First-principles data

Formula & Symmetry & System & Functional & Remark & Result \\
\hline
SrCa2F6 & P-3m1 & -1.2% biaxial strain in the (0001) plane & DFT-PBEsol & - & lowest optical phonon frequency at Γ (imaginary shown as negative) 96.69 1/cm; mean high-frequency relative permittivity 2.323 \\
Fe2RhNi5 & Pmmm & - & SevenNet-0 (machine-learned potential) & - & lowest optical phonon frequency at Γ (imaginary shown as negative) 115.7 1/cm \\
Rb2NiTe2 & Immm & +4.5% shear strain between [100] and [010] & PET-MAD-S 1.6 (machine-learned potential) & - & lowest optical phonon frequency at Γ (imaginary shown as negative) 40.79 1/cm \\
NbSSe & - & ultrathin sheet, cell parameters taken from MoSSe & DFT-PBE & - & lowest optical phonon frequency at Γ (imaginary shown as negative) 158.6 1/cm \\
Li2TaSbO6 & R3 & - & MACE-MPA-0 (machine-learned potential) & - & lowest optical phonon frequency at Γ (imaginary shown as negative) 152.4 1/cm \\
orthorhombic intermetallic WNb & Cmmm & - & DFT (LDA) & - & lowest optical phonon frequency at Γ (imaginary shown as negative) 170.8 1/cm \\
WSSe & - & ultrathin sheet, isotropic in-plane strain of +1.5% & GFN1-xTB (tight binding) & - & lowest optical phonon frequency at Γ (imaginary shown as negative) 209.1 1/cm \\
FeSi-type RuSi & - & - & PET-MAD-S 1.6+D3(BJ) (machine-learned potential) & - & lowest optical phonon frequency at Γ (imaginary shown as negative) 135.2 1/cm \\
BaSb2O6 & P-31m & +2.4% biaxial strain in the (0001) plane, other dimensions held & CHGNet 0.3.0 (machine-learned potential) & - & lowest optical phonon frequency at Γ (imaginary shown as negative) 62.46 1/cm \\
trigonal TaSiGe2 & P3m1 & - & MACE-MPA-0 (machine-learned potential) & doubtful: it relaxed to a cell whose proportions differ from the given one's by over 8% & lowest optical phonon frequency at Γ (imaginary shown as negative) -42.27 1/cm \\
hexagonal ordered Cs0.5Rb0.5MgBr3 & P-6m2 & - & PET-MAD-S 1.6+D3(BJ) (machine-learned potential) & - & lowest optical phonon frequency at Γ (imaginary shown as negative) 14.84 1/cm \\
tetragonal ordered SrZr0.5Hf0.5O3 & P4mm & - & SevenNet-l3i5 (machine-learned potential) & - & lowest optical phonon frequency at Γ (imaginary shown as negative) 43.70 1/cm \\
trigonal ordered CdSe0.75Te0.25 & P3m1 & [0001] axis strained uniaxially by -3% & DFT-r2SCAN & - & lowest optical phonon frequency at Γ (imaginary shown as negative) 23.89 1/cm \\
orthorhombic potassium lutetium tin oxide (KLuSn2O6) & Amm2 & - & SevenNet-l3i5 (machine-learned potential) & - & lowest optical phonon frequency at Γ (imaginary shown as negative) -40.45 1/cm \\
rhombohedral aluminum oxide (Al2O3) & R3m & [0001] axis strained by +2.4%, remaining dimensions unchanged & PET-MAD-S 1.6+D3(BJ) (machine-learned potential) & - & lowest optical phonon frequency at Γ (imaginary shown as negative) 222.8 1/cm \\
Zr3Sn3N8 & Imm2 & - & DFT-PBE & - & lowest optical phonon frequency at Γ (imaginary shown as negative) 65.04 1/cm \\
Y6InAlN8 & C2/m & +1.5% uniaxial strain along [100], other dimensions held & DFT-PBEsol & - & lowest optical phonon frequency at Γ (imaginary shown as negative) -61.94 1/cm \\
rhombohedral ordered Hf0.5Zr0.5 & R-3m & - & DFT-PBEsol & - & lowest optical phonon frequency at Γ (imaginary shown as negative) 59.80 1/cm \\
In2AlAs2Sb & Imm2 & - & AM05 & - & lowest optical phonon frequency at Γ (imaginary shown as negative) 46.68 1/cm \\
Al2SeS & Pmn21 & - & MACE-MPA-0 (machine-learned potential) & doubtful: it relaxed to a cell whose proportions differ from the given one's by over 8% & lowest optical phonon frequency at Γ (imaginary shown as negative) 64.43 1/cm \\
rhombohedral Sb2S3 & R-3m & - & DFT (LDA) & - & lowest optical phonon frequency at Γ (imaginary shown as negative) 63.64 1/cm \\
tetragonal intermetallic Ti4IrNi3 & P4/mmm & - & MACE-MPA-0 (machine-learned potential) & - & lowest optical phonon frequency at Γ (imaginary shown as negative) -78.43 1/cm \\
hexagonal ordered Hg0.5Zn0.5S & P6_3mc & [11-20] axis strained by +2.4%, remaining dimensions unchanged & WC & - & lowest optical phonon frequency at Γ (imaginary shown as negative) 25.80 1/cm \\
Ti2ZrMoS8 & C2/m & - & GFN1-xTB (tight binding) & - & lowest optical phonon frequency at Γ (imaginary shown as negative) -79.56 1/cm \\
antifluorite Mg2Pb & - & under biaxial strain of -0.75% in the (001) plane & PET-OMat-S (machine-learned potential) & - & lowest optical phonon frequency at Γ (imaginary shown as negative) 163.7 1/cm \\
orthorhombic tungsten zirconium silicide (WZrSi2) & Pmc2_1 & - & MACE-MPA-0 (machine-learned potential) & - & lowest optical phonon frequency at Γ (imaginary shown as negative) 39.33 1/cm \\
tetragonal copper zinc gallium sulfide (CuZn2GaS4) & I-42m & [001] axis strained by +1.5%, remaining dimensions unchanged & DFT-PBEsol & - & lowest optical phonon frequency at Γ (imaginary shown as negative) 89.32 1/cm \\
rocksalt HfN & Fm-3m & under biaxial strain of +1.5% in the (001) plane & MACE-MPA-0 (machine-learned potential) & - & lowest optical phonon frequency at Γ (imaginary shown as negative) 371.8 1/cm \\
trigonal GeSi2 & P-3m1 & under biaxial strain of -1% in the (0001) plane & DFT (LDA) & - & lowest optical phonon frequency at Γ (imaginary shown as negative) 74.39 1/cm \\
antiperovskite Ca3SnO & Pm-3m & - & CHGNet 0.3.0+D3(BJ) (machine-learned potential) & - & lowest optical phonon frequency at Γ (imaginary shown as negative) -99.68 1/cm \\
trigonal ordered Zr0.5Ti0.5SSe & P3m1 & under biaxial strain of -4.5% in the (0001) plane & PBE+D3(BJ) & - & lowest optical phonon frequency at Γ (imaginary shown as negative) 38.10 1/cm \\
NiAs-type SnCu & P6_3/mmc & [0001] axis strained by -4.5%, remaining dimensions unchanged & PET-OMat-S (machine-learned potential) & - & lowest optical phonon frequency at Γ (imaginary shown as negative) 113.5 1/cm \\